First-principles data

intermetallic V3W5(110) slab (space group P4/mmm), 4.4 Å thick by r2SCAN+SOC → work function φ 4.75 eV
intermetallic BaPtAl2(001) slab (space group Cmcm), 3.7 Å thick by r2SCAN+SOC → work function φ 3.28 eV
intermetallic HfPd6Zn5(010) slab (space group Cmmm), 18.1 Å thick by r2SCAN+SOC → work function φ 4.40 eV
intermetallic CrIr5(110) slab (space group Amm2), 3.4 Å thick by r²SCAN (remark: doubtful) → work function φ 4.90 eV
intermetallic V5W4Ru, (101)-oriented slab, ~9 Å thick ({510} of the parent cubic lattice), outermost V replaced by Nb by r²SCAN → work function φ 3.79 eV
calcium palladium germanide (Ca2Pd6Ge3) (space group P-62m), (10-10) facet, 12.6 Å thick by r2SCAN+SOC → work function φ 3.64 eV
titanium gallium carbide (Ti2GaC) (space group R-3m), (11-20) facet, 6.1 Å thick by r2SCAN+SOC → work function φ 3.31 eV
intermetallic Sc6NiZn5(010) slab (space group Cmmm), 13.9 Å thick by r²SCAN → work function φ 3.84 eV
ZrTiCoPd, (110) film, about 8 Å thick (on the ordered crystal's own axes) by LDA → work function φ 4.12 eV
magnesium chromium fluoride (MgCrF6) (space group P312), (11-20) facet, 7.2 Å thick by PBEsol → work function φ 8.14 eV
manganese boride (Mn3B2) (space group P4/mbm), (101) facet, 6.4 Å thick by AM05 → work function φ 3.99 eV
copper manganese telluride (Cu4MnTe4) (space group I-42m), (001) facet, 17.7 Å thick by r²SCAN → work function φ 4.64 eV
ordered Hf0.2Zr0.4Ti0.4N(001) slab (space group Immm), 15.6 Å thick by r2SCAN+SOC → work function φ 3.28 eV
lanthanum antimonide (La2Sb) (space group Pnma), (001) facet, 21.0 Å thick by r2SCAN+SOC → work function φ 2.68 eV
intermetallic MgIn2(010) slab (space group Cm), 5.0 Å thick by PBEsol → work function φ 3.93 eV
Mg6Ga2N (space group Fm-3m), (111) surface, 9.9 Å film by MS-PBEl → work function φ 3.66 eV